Compound & Symmetry & System & Functional & Remark & Base-10 logarithm of the number of vacancies per host atom needed to bind half of the boron atoms at 100 °C & Base-10 logarithm of the number of vacancies per host atom needed to bind half of the boron atoms at 400 °C & Base-10 logarithm of the number of vacancies per host atom needed to bind half of the boron atoms at 800 °C \\
\hline
orthorhombic ZrSi2 & Cmcm & V_Zr–B complex & PBEsol on rescaled r2SCAN geometries & not checked against measurements & -22.0 & -12.7 & -8.3 \\